Calculated properties

SiHI2(a) → SiI2(a) + H(a) on Ti5Si3(0001)-Si/Ti
functional: rev-vdW-DF2
remark: the program warned about an electronic state
silicon-hydrogen distance in the activated complex (bond being broken): 2.11 Å
modulus of the imaginary harmonic frequency of the transition structure on a rigid slab: 535 1/cm
net charge on the adsorbate at the saddle point (Bader partitioning): -1.13 e
ZPE(TS) − ZPE(reactant state): -0.04 eV